Simulation summary

## HfW2MoSi7As (Amm2, no. 38), intermediate defect pair
r2SCAN-L results
density of states within about 0.4 eV of the Fermi level: 0.270 states/eV per atom

## Cd2Zn3STe4 (Cm), neutral S vacancy, 40-atom cell, from the pure elements
r2SCAN+D4 results
formation energy: 2.75 eV

## Sc5Pt4Ga (P4/mmm), (110) surface, 9.3 Å film
r2SCAN results
mean distance to the nearest neighbour: 2.739 Å
distance between the film's outermost nuclei: 7.513 Å
shortest distance between two atoms: 2.630 Å

## (110) MnP-type ZrTe surface, 8.3 Å slab
HSE06 results
remark: doubtful: it includes the strain energy of another functional's geometry
surface energy: 1.18 J/m2

## La8AsP2NS3 (C2/m, no. 12)
PBEsol results
volume: 26.7 Å³/atom

## Mo2SeTe3 (P2/m), I substituting for Se, 1 in 4
HSE06 results
calculated widest gap near the Fermi level: 0.606 eV
calculated gap between filled and empty levels: 0.000 eV

## post-perovskite MgGeO3 (Cmcm), Sn substituting for Mg, 1 in 6
r2SCAN results
remark: doubtful: it includes the strain energy of another functional's geometry
substitution energy: 5.92 eV

## MgTi4N5 (Immm)
HSE06 results
density of states within about 0.2 eV of the Fermi level: 0.248 states/eV per atom

## La3FeO6 (Cmc21), N substituting for O (site 3 of 4), 8.33% N
LDA+U results
net spin moment of the cell: 9 μB
largest spin moment on one atom: 3.986 μB

## (010) SnGeBi2Se5 surface (Cm, no. 8), 5.8 Å slab
r2SCAN results
calculated smallest direct gap: 1.549 eV

## In5Ga3Te8 (I4/mmm, no. 139), neutral hydrogen in an interstitial position (H_i), calculated in a cell of 32 atoms
r2SCAN+SOC results
density of states within about 0.4 eV of the Fermi level: 0.365 states/eV per atom

## BaTiRhP2 (I-4m2, no. 119), neutral antisite titanium on the rhodium sublattice (Ti_Rh), calculated in a cell of 25 atoms
PBEsol results
remark: doubtful: the average over energy may be far from the value at the Fermi level itself, and can even change the other way
density of states within about 0.4 eV of the Fermi level: 0.492 states/eV per atom